- Mg2AlN2I [I-4m2], Co substituting for Mg (Co_Mg) (4-fold site), 1 in 10: r2SCAN total magnetic moment per cell 2.998 μ_B, maximum atom-resolved spin moment 2.490 μ_B
- Na3SbO4 [P-43n], Sn substituting for Sb, 1 in 4: r2SCAN total magnetic moment per cell 1 μ_B, maximum atom-resolved spin moment 0.178 μ_B
- Na2HPO4 [P21], Cl substituting for O (site 4 of 4), 1 in 16: PBEsol total magnetic moment per cell 1 μ_B, maximum atom-resolved spin moment 0.167 μ_B
- In4Sb3As [P-43m], neutral vacant In site (Vac_In), 32-atom cell: PBE (remark: doubtful: the moment doesn't fit the electron count, so bands are partly filled on this k-mesh) total magnetic moment per cell 1.147 μ_B, maximum atom-resolved spin moment 0.073 μ_B
- HfTi3O8 [Cmmm], neutral Ti vacancy (site 2 of 2), 24-atom cell: optB88-vdW (remark: doubtful: the moment doesn't fit the electron count, so bands are partly filled on this k-mesh) total magnetic moment per cell 3.638 μ_B, maximum atom-resolved spin moment 0.330 μ_B
- HfS2 [I-42d], Al substituting for Hf, 25% Al: r2SCAN total magnetic moment per cell 1 μ_B, maximum atom-resolved spin moment 0.297 μ_B
- Si4CGe3 [Pm], neutral C vacancy (site 2 of 2), 32-atom cell: AM05 total magnetic moment per cell 0.000 μ_B, maximum atom-resolved spin moment 0.000 μ_B
- BiAl3O6 (bismuth aluminum oxide) [R3], Sn substituting for Bi (Sn_Bi), 1 in 4: PBEsol+D3 total magnetic moment per cell 1 μ_B, maximum atom-resolved spin moment 0.324 μ_B
- LiCo2O4 (lithium cobalt oxide) [P2/m], Fe substituting for Co (Fe_Co) (site 2 of 2), 25% Fe: HSE06 total magnetic moment per cell 3 μ_B, maximum atom-resolved spin moment 2.889 μ_B
- Sr2HfTiO6 (strontium hafnium titanium oxide) [I4/m], P substituting for O (P_O) (4-fold site), 1 in 24: PBE total magnetic moment per cell 1 μ_B, maximum atom-resolved spin moment 0.343 μ_B
- GeSi3 [P-6m2], P substituting for Si (P_Si) (site 3 of 3), 16.7% P: r2SCAN (remark: doubtful) total magnetic moment per cell 0.134 μ_B, maximum atom-resolved spin moment 0.024 μ_B
- LiAlS2 (lithium aluminum sulfide) [P3m1], neutral vacant Al site (Vac_Al), 36-atom cell: WC total magnetic moment per cell 1 μ_B, maximum atom-resolved spin moment 0.451 μ_B
- MnS (manganese sulfide) [R-3m], Fe substituting for Mn (Fe_Mn), 1 in 14: LDA total magnetic moment per cell 1 μ_B, maximum atom-resolved spin moment 4.095 μ_B
- SnSiO4 [Cmmm], N substituting for O (N_O) (4-fold site), 12.5% N: SCAN total magnetic moment per cell 1 μ_B, maximum atom-resolved spin moment 0.639 μ_B
- β-NaFeO2-type MgSiN2, neutral vacant N site (Vac_N) (site 1 of 2), 32-atom cell: PBE total magnetic moment per cell 0.999 μ_B, maximum atom-resolved spin moment 0.140 μ_B
- GaS (gallium sulfide) [R-3m], Pb substituting for Ga (Pb_Ga), 1 in 14: PBE+D3(BJ) total magnetic moment per cell 1 μ_B, maximum atom-resolved spin moment 0.131 μ_B
- rutile NiF2 [P42/mnm], Li substituting for Ni, 1 in 8: PBEsol (remark: not the ground state) total magnetic moment per cell 14.96 μ_B, maximum atom-resolved spin moment 1.774 μ_B
- ilmenite NiTiO3 [R-3], neutral vacant Ti site (Vac_Ti), 40-atom cell: PBEsol (remark: not the ground state) total magnetic moment per cell 12 μ_B, maximum atom-resolved spin moment 1.471 μ_B
- InGaP2 [P3m1], Cd substituting for Ga (site 3 of 3), 11.1% Cd: r2SCAN (remark: doubtful) total magnetic moment per cell 0.228 μ_B, maximum atom-resolved spin moment 0.020 μ_B
- InGaAl2P4 (indium gallium aluminum phosphide) [P3m1], neutral vacant Ga site (Vac_Ga), 32-atom cell: PBEsol (remark: doubtful: the moment doesn't fit the electron count, so bands are partly filled on this k-mesh) total magnetic moment per cell 1.103 μ_B, maximum atom-resolved spin moment 0.208 μ_B
- AgCd2AlTe4 (silver cadmium aluminum telluride) [Amm2], Fe substituting for Cd (Fe_Cd) (site 2 of 2), 12.5% Fe: PBEsol total magnetic moment per cell 3.926 μ_B, maximum atom-resolved spin moment 3.056 μ_B
- Li2TaNbO6 (lithium tantalum niobium oxide) [R3], W substituting for Nb (W_Nb), 1 in 4: AM05 (remark: doubtful) total magnetic moment per cell 0.316 μ_B, maximum atom-resolved spin moment 0.172 μ_B
- InSb (indium antimonide), neutral vacant In site (Vac_In), 32-atom cell: PBE (remark: doubtful) total magnetic moment per cell 0.002 μ_B, maximum atom-resolved spin moment 0.000 μ_B
- FeNbO4 (iron niobium oxide) [F222], Sn substituting for Fe (Sn_Fe), 1 in 8: PBE (remark: doubtful: the moment doesn't fit the electron count, so bands are partly filled on this k-mesh) total magnetic moment per cell 4.47 μ_B, maximum atom-resolved spin moment 3.574 μ_B